Calculated properties

| compound | symmetry | case | functional | remark | result |
|---|---|---|---|---|---|
| β-MoB2 | R-3m | Zr substituting for Mo, 1 in 8 | r2SCAN meta-GGA | - | a 3.026 Å; c-axis lattice parameter 21.19 Å; mean dopant-site bond length (CN = 10) 2.408 Å; volume change per atom 2.397 % |
| RhAl3 | P63/mmc, No. 194 | (0001) slab, 7.7 Å thick film | r2SCAN meta-GGA | - | work function φ 3.68 eV |
| KHSe3 | P-1, No. 2 | (100) slab, 18.9 Å thick film | BEEF-vdW | - | calculated band gap 1.00 eV |
| YSc2PtGa3Ge2 | Amm2, No. 38 | - | DFT (PBEsol) | without LO-TO splitting | highest optical phonon frequency at Γ 247 cm⁻¹ |
| CaY5Se6 | C2/m, No. 12 | - | PET-OMat-S (machine-learned potential) | - | ΔEf -1.81 eV atom⁻¹ |
| BaAg5Ga2 | Immm | (010) surface, 11.3 Å film | r2SCAN meta-GGA | doubtful | density of states N(E) averaged over approximately EF ± 0.2 eV 0.517 states/eV per atom |
| CuAsSe2 | Pnma, No. 62 | Mn at the Cu position (Mn_{Cu}), 6.25% Mn doping | B3PW91 | - | total spin magnetic moment of the cell 4 Bohr magnetons; maximum spin magnetic moment on a single atom 4.358 Bohr magnetons |
| Mg2CdHgTe4 | I-4 | As substituting for Te, 1 in 16 | WC | doubtful: it includes the strain energy of another functional's geometry | substitutional energy 1.47 eV |
| LaFeAl4 | Pmma | Pb substituting for Al (next to 6 Al, 2 Fe and 4 La), 1 in 16 | HSE06 hybrid DFT | - | density of states N(E) averaged over approximately EF ± 0.4 eV 0.333 states/eV per atom |
| A15 Mo3Ge | Pm-3n | neutral Ge vacancy, 32-atom cell | DFT-LDA | - | density of states N(E) averaged over approximately EF ± 0.4 eV 0.490 states/eV per atom |
| NbSn2S6 | C2/m, No. 12 | - | r²SCAN+D3(BJ) | - | average volume per atom 22.2 Å³/atom |
| TaMn2Ga | Fm-3m, No. 225 | neutral H interstitial defect (H_{i}), 32-atom supercell | DFT (PBEsol) | - | maximum atomic displacement in the host lattice 0.103 Å |
| Sr2Ru3O8 | C2/m, No. 12 | neutral Ru vacancy (V_{Ru}) (site 2 of 2), 26-atom supercell | r2SCAN meta-GGA | doubtful | density of states N(E) averaged over approximately EF ± 0.4 eV 0.222 states/eV per atom; electron spin polarization in an energy window around EF -31.23 %; total spin magnetic moment of the cell 7.987 Bohr magnetons; maximum spin magnetic moment on a single atom 1.477 Bohr magnetons |
| PdNi3GeSi3 | R3 | Au substituting for Pd, 1 in 4 | rev-vdW-DF2 | - | density of states N(E) averaged over approximately EF ± 0.4 eV 0.421 states/eV per atom |
| VCu2 | P6/mmm | (10-11) surface, 10.0 Å film | r2SCAN meta-GGA | doubtful | mean NN distance 2.308 Å; shortest interatomic distance d_min 2.041 Å |
| YRhBC | P4/nmm, No. 129 | N at the C position (N_{C}), 1 in every 8 substituted | AM05 | doubtful: it includes the strain energy of another functional's geometry | substitutional energy -3.00 eV |